DFT results

Compound, Symmetry, Case, Theory, Median phonon mean free path for heat conduction [nm], Median speed of heat-carrying phonons [km/s], Median τ_ph (heat carriers) [ps]
rhombohedral TlBiTe₂, R3̄m, at 300 kelvin, r²SCAN+rVV10, 9.6, 1.3, 6.9